Computed values

Calculations on ordered Cs₀.₇₅Rb₀.₂₅CaAs₀.₅Sb₀.₅ in I4mm, No. 107 with r²SCAN+SOC yield an energy of mixing from Cs2Ca2AsSb and Rb2Ca2AsSb in the P4mm structure of 2.105 meV/atom.